Within rev-vdW-DF2, pyridine adsorbed on bare TiN(100) (molecularly adsorbed at 0.86 per nm²) is found to have a closest bonding distance of adsorbate N to surface Ti of 2.08 Å.